First-principles data

germanium(II) telluride (GeTe) (Cmcm), (130)-oriented surface
functional: r²SCAN+rVV10
E_surf: 0.3 J m-2